| formula | space group | system | method | result |
|---|---|---|---|---|
| ReSeTe | - | 2D sheet | PET-OMAD-S (machine-learned potential) | average two-dimensional elastic modulus E2D 59.24 N/m |
| wurtzite magnesium telluride | - | [0001] axis strained uniaxially by +1.6% | DFT-PBE | mean ε_trans -0.457 % |
| HfSn₃S₈ (hafnium tin sulfide) | P2/m | under biaxial strain of +1% in the (001) plane | PET-OMAD-S+D3(BJ) (machine-learned potential) | E(ε) − E(0) 1.878 meV per atom; avg. in-plane stress (+ = tension) 1.426 GPa |
| BaTi₂SnO₆ (barium titanium tin oxide) | P4/mmm | - | hybrid DFT (HSE06) | calculated Eg^dir 2.551 eV |
| vacancy-ordered double perovskite cesium hexachlorostannate | - | - | PBEsol+D3(BJ) | electron band mass 0.55 mₑ |
| TaSnPt2S8 | P2/m | - | vdW-DF-C09 | cell volume per atom 19.5 Å³/atom |
| Sn₄S₂TeSe | Pm | at 1.5 GPa | DFT-PBEsol | cell volume per atom 25.4 Å³/atom |
| Ga₇Te₁₀ (gallium telluride) | R32 | at 2 GPa | DFT (r2SCAN) | calculated bandgap 1.13 eV |
| Ti4CoAl7 | Imm2 | - | DFT-PBE | cell volume per atom 15.4 Å³/atom |
| TaWS2Te2 | - | sheet | PET-OMAD-S (machine-learned potential) | ΔEf -0.56 eV atom⁻¹ |
| Hg₂ZnTe₃ (mercury zinc telluride) | C2 | - | PET-OMat-S+D3(BJ) (machine-learned potential) | lowest optical-branch frequency at the BZ center (negative for an imaginary mode) 29.56 cm⁻¹ |
| Td-tungsten ditelluride | - | [010] axis strained uniaxially by +1% | PBE+D3(BJ) | electronic DOS in a window of about ±0.4 eV centered on the Fermi energy 0.306 states/eV per atom; E(ε) − E(0) 1.153 meV per atom; σ_uniaxial (tensile > 0) 1.434 GPa |